{"compound": "ordered Ga0.5Al0.5N", "space_group": "P3m1, No. 156", "system": "density: 18, kelvin: 300, masses: electron 0.25 hole 2.75", "method": "py-sc-fermi", "log10 of the free electrons per cm³ at 300 K": 17.6}